Simulation summary

With r²SCAN, we obtain for the AlIrO3 (0001) surface [P63/mmc, No. 194] an ionization potential of 5.37 eV.

With r2SCAN+rVV10, we obtain for PbGe2I6 [R-3] a volume of 37.8 Å³ per atom.

Calculations on NbO2 (niobium dioxide) [P21/c, No. 14] with r2SCAN, from the Fermi surface yield a mean plasma frequency of 2.53 eV.

With r2SCAN+rVV10, we obtain for 2H-indium monoselenide [P63/mmc, No. 194] a lattice thermal conductivity in its best direction at 300 K by the Boltzmann equation in r2SCAN of 12.05 W/(m K).